DFT results

Crystal; System; Functional; Remark; Isotropic hyperfine interaction with the ²⁹Si nucleus [MHz]; ²⁹Si anisotropic hyperfine parameter b (with A∥ = a + 2b) [MHz]
Si; interstitial hydrogen atom, charge 0, spin 1/2, about D3d symmetry, nucleus: Si with 4 Si at 2.35 to 2.36 Å, 5.69 Å from the atom with the most spin, mean of 6 alike; HSE; "this charge is never the stable one; probably depends on the cell's size; the isotropic part lacks core polarization"; -26.4; -0.88